DFT results

When monoclinic Ca2Bi2O2S3 (space group C2/m) (T/K = 300) is calculated with r2SCAN, the cubic forces at classical thermal displacements percent of harmonic is 19, the four phonon percent of heat carrying phonons scattering is 11 and the tunnelling percent of conductivity is 13.

We ran r2SCAN+U on BaCo4InO7 (space group P1) and found that its volume is 13 Å³ per atom.